First-principles data

According to B2GP-PLYP-D3(BJ)//ωB97X-D3(BJ), the gas-phase dissociative electron attachment e⁻ + SiCl2(OiPr) → SiCl2⁻ + OiPr (remark: not checked against measurements) has a thermochemical threshold at 0 K of 2.05 eV.
At the CCSD(T)//ωB97X-D3(BJ) level, the gas-phase dissociative ionization e⁻ + GeH(NH2) → GeH + NH2⁺ + 2 e⁻ (remark: not checked against measurements) shows a thermochemical threshold at 0 K of 14.89 eV.
At the r2SCAN-D4//ωB97X-D3(BJ) level, the gas-phase dissociative ionization e⁻ + SiMe2(NHMe) → SiMe(NHMe) + CH3⁺ + 2 e⁻ (remark: not checked against measurements) shows a thermochemical threshold at 0 K of 12.24 eV.
At the B2GP-PLYP-D3(BJ)//ωB97X-D3(BJ) level, the gas-phase dissociative ionization e⁻ + SiFCl2I → SiCl2I⁺ + F + 2 e⁻ (remark: not checked against measurements) shows a thermochemical threshold at 0 K of 13.93 eV.
At the B2GP-PLYP-D3(BJ)//ωB97X-D3(BJ) level, the gas-phase dissociative electron attachment e⁻ + AlMe2(SH) → AlMe2 + SH⁻ (remark: not checked against measurements) shows a thermochemical threshold at 0 K of 1.98 eV.
According to r2SCAN-D4//ωB97X-D3(BJ), the gas-phase dissociative ionization e⁻ + TiCpMe2 → TiMe2 + Cp⁺ + 2 e⁻ (remark: not checked against measurements) has a thermochemical threshold at 0 K of 12.18 eV.
At the CCSD(T)//ωB97X-D3(BJ) level, the electron-impact fragmentation of GeH₂(NH₃) gas into the cation GeH(NH₃)⁺ and the atomic anion H⁻ (remark: not checked against measurements) shows a thermochemical threshold at 0 K of 8.63 eV.
According to PBE0-D3(BJ)//ωB97X-D3(BJ), the gas-phase dissociative electron attachment e⁻ + n-C3F7OCH3 → CF3CF2CF2OCH2⁻ + H (parent molecule: heptafluoropropyl methyl ether) (remark: not checked against measurements) has a thermochemical threshold at 0 K of 3.23 eV.
According to CCSD(T)//ωB97X-D3(BJ), the gas-phase dissociative electron attachment e⁻ + BMe2(NSi2H6) → BMe(NSi2H6)⁻ (rearranged) + CH3 (remark: not checked against measurements) has a thermochemical threshold at 0 K of 2.19 eV.
According to r2SCAN-D4//ωB97X-D3(BJ), the gas-phase ion-pair formation e⁻ + NiCp(allyl) → NiCp⁺ + allyl⁻ + e⁻ (remark: not checked against measurements) has a thermochemical threshold at 0 K of 9.77 eV.
At the B2GP-PLYP-D3(BJ)//ωB97X-D3(BJ) level, the gas-phase dissociative electron attachment e⁻ + CH2=CMeCOOMe → CH3C(CH2)C(O)OCH2⁻ + H (parent molecule: methyl methacrylate) (remark: not checked against measurements) shows a thermochemical threshold at 0 K of 3.55 eV.
According to B2GP-PLYP-D3(BJ)//ωB97X-D3(BJ), the PtF₄ + F⁻ channel of DEA to gaseous PtF₅ (remark: not checked against measurements) has a thermochemical threshold at 0 K of -2.04 eV.
According to CCSD(T)//ωB97X-D3(BJ), electron-impact ion-pair formation of Pb⁺ and O⁻ from gas-phase PbO (remark: not checked against measurements; some of this molecule's thresholds have a large triples correction) has a thermochemical threshold at 0 K of 9.79 eV.
At the r2SCAN-D4//ωB97X-D3(BJ) level, Cl-atom loss on electron ionization of gaseous SbOCl₂ (products: SbOCl⁺ + Cl + 2 e⁻) (remark: not checked against measurements) shows a thermochemical threshold at 0 K of 11.77 eV.
According to B2GP-PLYP-D3(BJ)//ωB97X-D3(BJ), the gas-phase dissociative ionization e⁻ + ZnEt2(py) → ZnEt(py) + C2H5⁺ + 2 e⁻ (py: pyridine) (remark: not checked against measurements) has a thermochemical threshold at 0 K of 10.85 eV.
According to ωB97M-V//ωB97X-D3(BJ), the electron-induced breakup of a free SnOI₂ molecule into structurally rearranged SnI₂⁺, a neutral oxygen atom and 2 outgoing electrons (remark: not checked against measurements) has a thermochemical threshold at 0 K of 11.20 eV.